First-principles data

Nb₁₁Ru (Immm, #71) by SevenNet-0 (machine-learned potential) → formation energy -0.1 eV/atom
CsK₂Au₃Bi₂ (R3̄m, #166) by GGA-PBEsol → elastic Debye temperature 123.0 K